Relaxed structures from a DFT study of S on N's site next to Sc on Al's site in AlN (P63mc)

They can include metastable forms, forms that only their symmetry keeps from distorting, and reference structures, such as a clean host or a free molecule. Many lattices were held, and may come from another functional. Learned potentials proposed many of the starting structures, and made any amorphous part.

A supercell with the defect (79 Al, 79 N, 1 S and 1 Sc atoms, net moment 1 μB), relaxed in HSE06:
160
Lattice="-12.4285 0 0 6.2142 -5.3817 9.9579 -1.5536 13.4542 0" pbc="T T T"
Al -12.434 1.788 0.011
Al -9.312 1.785 0.005
Al -6.217 1.796 0.008
Al -3.109 1.802 0.012
Al -4.661 4.484 0.002
Al -6.204 7.167 0.005
Al -3.118 7.168 0.005
Al -7.766 9.878 0.019
Al -1.554 9.879 0.018
Al -12.426 12.561 0.008
Al -9.321 12.557 0.01
Al -6.21 12.563 -0.001
Al -3.115 12.559 -0.001
N -10.874 4.24 1.803
N -9.056 7.308 1.762
N -0.262 7.309 1.762
N -10.873 -0.901 1.903
N -7.761 -0.908 1.907
N -4.652 -0.881 1.898
N -1.571 -0.897 1.897
N -9.295 1.748 1.9
N -0.024 1.748 1.904
N -6.213 1.791 1.906
N -3.111 1.8 1.907
N -7.77 4.483 1.904
N -4.662 4.476 1.905
N -1.551 4.485 1.904
Sc -10.877 6.377 1.95
N -6.169 7.174 1.897
N -3.153 7.176 1.897
N -10.875 9.858 1.891
N -7.745 9.908 1.91
N -4.663 9.874 1.897
N -1.574 9.909 1.908
Al -10.872 0.893 2.48
Al -7.754 0.879 2.492
Al -4.658 0.905 2.492
Al -1.573 0.885 2.489
Al -9.324 3.544 2.478
Al 0.003 3.547 2.479
Al -6.218 3.583 2.491
Al -3.104 3.588 2.492
Al -7.715 6.291 2.477
Al -4.661 6.271 2.49
Al -1.606 6.293 2.477
Al -9.295 8.986 2.487
Al -6.212 8.968 2.478
Al -3.109 8.973 2.478
Al -0.026 8.987 2.488
Al -10.874 11.652 2.483
Al -7.751 11.678 2.491
Al -4.667 11.66 2.488
Al -1.565 11.682 2.484
S 1.552 6.277 4.34
N -9.322 -1.798 4.385
N -6.193 -1.769 4.393
N -3.116 -1.793 4.393
N -0.012 -1.766 4.385
N -7.747 0.877 4.394
N -4.658 0.907 4.395
N -1.579 0.885 4.392
N 1.555 0.889 4.386
N -9.293 3.53 4.391
N -0.027 3.531 4.391
N -6.216 3.583 4.395
N -3.105 3.589 4.396
N -7.712 6.284 4.392
N -4.661 6.271 4.388
N -1.609 6.287 4.391
N -9.282 9.028 4.399
N -6.208 8.969 4.387
N -3.112 8.975 4.389
N -0.04 9.029 4.4
Al -7.764 -0.912 4.969
Al -4.653 -0.877 4.99
Al -1.567 -0.898 4.972
Al 1.554 -0.903 4.974
Al -9.3 1.747 4.972
Al -0.022 1.747 4.97
Al -6.208 1.79 4.986
Al -3.114 1.798 4.987
Al -7.77 4.483 4.976
Al -4.662 4.484 4.969
Al -1.551 4.486 4.976
Al -6.175 7.179 4.984
Al -3.147 7.182 4.983
Al -7.732 9.909 4.977
Al -4.663 9.869 4.974
Al -1.586 9.916 4.98
Al 1.553 9.868 4.983
Al 1.554 4.213 5.074
Al -9.095 7.316 5.071
Al -0.228 7.318 5.072
N -6.206 -3.587 6.875
N -3.107 -3.594 6.871
N -0.007 -3.58 6.882
N 3.106 -3.591 6.885
N -7.773 -0.91 6.86
N -4.657 -0.887 6.897
N -1.552 -0.905 6.862
N 1.553 -0.902 6.875
N -6.211 1.792 6.897
N -3.11 1.795 6.897
N 0.004 1.788 6.866
N 3.104 1.788 6.867
N 1.554 4.443 6.929
N -7.778 4.491 6.873
N -4.661 4.496 6.86
N -1.543 4.492 6.872
N -9.291 7.194 6.922
N -6.21 7.179 6.884
N -3.111 7.178 6.882
N -0.031 7.196 6.923
Al -7.781 0.88 7.441
Al -1.542 0.883 7.442
Al -6.214 3.606 7.441
Al -3.107 3.608 7.442
Al 1.553 6.278 7.449
Al -6.221 -1.795 7.455
Al -3.097 -1.801 7.453
Al -0.002 -1.789 7.473
Al 3.105 -1.793 7.47
Al -4.659 0.901 7.509
Al 1.554 0.891 7.465
Al -0.018 3.57 7.496
Al 3.126 3.57 7.497
Al -7.749 6.274 7.498
Al -4.66 6.282 7.476
Al -1.572 6.274 7.498
Al -6.211 8.973 7.475
Al -3.109 8.972 7.474
Al -0.006 8.995 7.498
Al 3.111 8.993 7.495
N -6.241 -1.811 9.337
N -3.079 -1.814 9.336
N -1.515 0.878 9.318
N 4.622 0.879 9.318
N -6.222 3.635 9.32
N -3.099 3.635 9.321
N -4.66 -4.48 9.373
N -1.547 -4.49 9.37
N 1.554 -4.474 9.384
N 4.653 -4.48 9.38
N 0.003 -1.795 9.372
N 3.103 -1.794 9.369
N 1.554 0.892 9.359
N -0.008 3.583 9.385
N 3.115 3.585 9.385
N -7.768 6.288 9.383
N -4.66 6.286 9.371
N -1.552 6.285 9.382
N 1.551 6.279 9.353
N -4.66 0.904 9.453
Al -4.66 -0.986 9.917
Al -6.312 1.853 9.872
Al -3.009 1.853 9.873
Al -4.661 4.485 9.949
Al -1.553 -0.898 9.953
Al 4.659 -0.897 9.953
Al 1.553 4.486 9.956
